DFT results

r2SCAN predicts that Mg2Rh5B4 (Fmmm) has a small-sphere absorption in water over the 400–700 nm range of 17 μm²/μm³ and a small-sphere absorption in water over the 700–1350 nm range of 5.1 μm²/μm³.
r2SCAN predicts that SmMgPt (P-62m) has a small-sphere absorption in water over the 400–700 nm range of 23 μm²/μm³ and a small-sphere absorption in water over the 700–1350 nm range of 6.3 μm²/μm³.